DFT results

Zr3Se2Te4 (P-3m1); SOGGA; DOS within ~0.2 eV of E_F: 0.303 states/eV per atom
P1 S2 (C2/m, #12); MACE-MPA-0+D3(BJ) (machine-learned potential); atomic volume: 20.6 Å³ per atom
ordered TiTa₀.₅Nb₀.₅Co₂Al₂ (Cm, #8), +1.5% biaxial strain in the (001) plane; PBEsol; DOS within ~0.4 eV of E_F: 0.757 states/eV per atom; strain energy E_s: 4.919 meV per atom; average in-plane stress (σ_xx + σ_yy)/2 (tensile > 0): 3.810 GPa
Mo1 Sb3 W1 (Cm, #8), at 2 GPa; PBEsol; theoretical bandgap energy: 0.00 eV
Bi1 Cl6 Co1 Rb1 (P312, #149), spins ferromagnetic; PBEsol; net magnetization: 0.33 μB per atom
Hf1 P4 Ta6 (P6̄m2, #187); LDA (remark: doubtful: it includes the strain energy of another functional's geometry); enthalpy of formation: -0.79 eV/atom
ordered Cs₀.₅K₀.₅ZnAs (P3̄m1, #164); r²SCAN; enthalpy of formation: -0.59 eV/atom
Ba2 Mn1 O2 S1 Se1 Zn1 (P3m1, #156), spins ferromagnetic; r²SCAN; cell parameter a: 4.159 Å; lattice constant c: 24.26 Å; mass density: 4.916 g/cm3; mean NN distance: 2.225 Å
Ni1 Rh4 (R3̄m, #166); PBEsol; cell parameter a: 2.653 Å; lattice constant c: 31.95 Å; mass density: 12.03 g/cm3; mean NN distance: 2.594 Å
InAlPSb (P2221); optPBE-vdW; lowest zone-center optical phonon frequency (negative if imaginary): 44.83 cm⁻¹
211 MAX phase Zr₂AlC; WC; DOS within ~0.2 eV of E_F: 0.347 states/eV per atom
Ag4 Al3 Cu1 (P2/m, #10); EAM (force field); shear modulus (VRH average): 32.78 GPa; VRH Young's modulus: 89.48 GPa; VRH Poisson's ratio: 0.365; polycrystalline P-wave velocity: 4.586 km/s; S-wave velocity of the polycrystalline material: 2.115 km/s; Debye temperature from elastic wave velocities: 279.7 K